Simulation summary

At the LDA level, Ge substituting for W in 2H-WSe2 [P63/mmc] (1 in 18) (remark: doubtful: it includes the strain energy of another functional's geometry) shows an energy of substitution of 4.14 eV.
At the PBEsol level, tetragonal WCoPt2 [I4/mmm] shows a magnetic moment per atom of 0.14 Bohr magnetons per atom.
At the PBEsol level, the tetragonal CuTiGe(100) surface [I4/mmm] (10.8 Å thick layer) shows a density of states within about 0.2 eV of the Fermi energy of 0.615 states/eV per atom.
According to LDA, monoclinic Cd2Hg4S3Se3 [Cm] has a formation energy from the elements of -0.33 eV/atom.
At the PBEsol level, the tetragonal SrMgIn3(100) surface [I-4m2] (4.7 Å thick layer) (remark: doubtful) shows a WF of 3.49 eV.
According to SOGGA, hexagonal Zr3Pt2AuAl3 [P-62m] has a formation energy from the elements of -0.88 eV/atom.
According to r2SCAN, zinc-blende InSb [F-43m] has an a-axis lattice constant of 6.557 Å. Measurements on it find a = 6.48 Å (cubic).
At the r2SCAN level, the trigonal Au2Zn3(0001) surface [P-3m1] (10.6 Å thick layer) (remark: doubtful) shows a WF of 4.40 eV.
At the r2SCAN level, a freestanding sheet of monoclinic NbW2S4Te2 [Cm] (1L) shows a density of states within about 0.2 eV of the Fermi energy of 0.351 states/eV per atom.
At the HISS level, the tetragonal Sc2GaSn3(001) surface [I41/amd] (7.5 Å thick layer) shows a calculated band gap of 0.00 eV.
According to rMS-RPBEl, the cubic VCrFeSi(110) surface [F-43m] (4.0 Å thick layer) (remark: doubtful) has a magnetic moment per atom of 0.70 Bohr magnetons per atom.
At the r2SCAN level, trigonal Pd9SnPb2 [P-3m1] shows a crystal density of 12.38 g/cm^3, an average distance from each atom to its closest neighbor of 2.840 Å, an a-axis lattice constant of 5.734 Å, a lattice constant c of 7.024 Å, a mean bond length at the Sn site for 12-fold coordination of 2.848 Å and a mean bond length at the Pb site for 12-fold coordination of 2.877 Å.